Calculated properties

OH-terminated AlN(0001) with H2O replacing OH on one in four of the top Al atoms, surface Al atom (bonded to O and 3 N; 1.8 Å below the surface's top heavy atom; one of 12 alike) | r²SCAN ΔSCF on r²SCAN+rVV10 geometries (remark: its lab check passed, but had no case like this; the slab has an unscreened polarization field; the surface is metastable, as it has a lower form) | final-state contribution to the Al 2p3/2 core-level shift relative to the substrate peak: 0.27 eV